Calculations on the (101) surface plane of orthorhombic Y2OsC2 (yttrium osmium carbide) (space group No. 62) with r2SCAN+rVV10 yield a surface energy γ of 1.69 J m-2. Calculations on a tetragonal Pd-Au-Bi compound Pd2AuBi(211) slab (space group No. 123) with r2SCAN+rVV10 yield a surface energy γ of 0.99 J m-2.